{"compound": "orthorhombic cesium magnesium cadmium arsenide (CsMg₃CdAs₃)", "space_group": "#25", "system": "neutral As on the Mg site (As_Mg) (site 1 of 3), 32-atom host supercell, chemical potentials taken from the elemental phases", "method": "r²SCAN", "formation energy E_f [eV]": 2.59}